Computed values

Q: What does DFT-r2SCAN give for CdCo3S4 (space group P-43m, #215)?
A: The net magnetic moment is 0.00 μB per atom.

Q: What does DFT-r2SCAN give for the (210) face of IrSiTa2 (space group P4_2/n, #86)?
A: The surface energy is 2.52 J/m².

Task: estimate the DFT-r2SCAN result for BSc3Sn4 (space group P1, #1).
Answer: density 6.13 g/cm³, energy above competing phases 86 meV/atom, cohesive energy 4.44 eV/atom and states at Fermi level 0.46 per eV per atom

Q: What does r2SCAN+rVV10 give for O7Ru2Si (space group I-4m2, #119)?
A: The volume is 11.2 Å³ per atom.

Task: estimate the DFT-r2SCAN result for Fe3PtN (space group Pm-3m).
Answer: energy given off on taking up solid S 0.98 eV per S atom and mass that the first step takes up as S 8.5 %

Q: What does DFT-r2SCAN give for NScZr (space group P3m1, #156)?
A: The density is 5.12 g/cm³, the energy above competing phases is 101 meV/atom, the cohesive energy is 6.20 eV/atom and the states at Fermi level is 0.53 per eV per atom.

Q: What does r2SCAN+rVV10 give for BCr2InS6 (space group C2/m, #12)?
A: The calculated least direct gap is 1.34 eV.

Task: estimate the DFT-r2SCAN result for IrMn2 (space group Cmcm, #63).
Answer: density 12.10 g/cm³, energy above competing phases -9 meV/atom, cohesive energy 4.94 eV/atom and states at Fermi level 0.45 per eV per atom

Q: What does r2SCAN+rVV10 give for Mg2CON2 (space group C2/c)?
A: The net magnetic moment is 0.00 μB per atom.

Task: estimate the DFT-r2SCAN result for the (10-11) face of Ba2Si7Sr3 (space group P-62m, #189).
Answer: surface energy 0.67 J/m²

Task: estimate the DFT-r2SCAN result for Cr2Mn6Nb3Zr (space group Cm, #8).
Answer: net magnetic moment 0.00 μB per atom

Q: What does r2SCAN+rVV10 give for AlIO (space group Pca2_1, #29)?
A: The volume is 22.6 Å³ per atom.